Simulation summary

Formula  Symmetry  System  measured  Functional  Remark  Result
PtZrS2Se2  P3m1  neutral point defect Se_{S} (next to 3 Zr), 24 atoms per supercell  -  r2SCAN+D3(BJ)  -  average outward displacement of the defect's nearest neighbors 0.027 angstrom; maximum change in position of a host atom 0.030 angstrom
Cu2CaSrO4  I4/mmm  -  -  PBE  -  DOS near EF (about ±0.4 eV) 0.206 states/eV per atom
AlBN2  Cm  -  -  PBE  -  calculated Eg (direct) 2.785 eV
3R-WS2  R3m  sheet, 1 layer  -  PBE+D3(BJ)  -  enthalpy of formation -0.87 eV per atom
AgAu  R-3m  -  Ag0.5Au0.5 (alloy, Fm-3m): formation enthalpy -0.95 kcal/mol (solid solution)  PBEsol  -  enthalpy of formation -0.05 eV per atom
VInSe4  Pmn21  two-dimensional crystal, layer number N = 1  -  vdW-DF-C09  doubtful: it includes the strain energy of another functional's geometry  enthalpy of formation -0.35 eV per atom
Y2Sc3N5  I4/mmm  -  -  vdW-DF-C09  -  calculated E_gap 0.00 eV
NbLiO3  C2/c  (001)-oriented surface, t_film = 9.8 Å  -  SevenNet-0 (machine-learned potential)  -  E_surf 1.69 J m⁻²
SiC  P3m1  point defect Sb_{Si} (site 2 of 5), 1-in-20 replacement  -  LDA  doubtful: it includes the strain energy of another functional's geometry  substitutional energy 4.98 eV
InScO3  R-3  -  -  PBEsol  -  electron band mass 0.43 m0
Ni2GeSi  Pmc21  -  -  PBE  -  volume 13.0 Å3/atom
costibite (CoSbS)  -  neutral point defect S_{Co}, 24-atom supercell, referenced to the pure elements  -  r²SCAN  doubtful: it includes the strain energy of another functional's geometry  defect formation enthalpy ΔHf 3.09 eV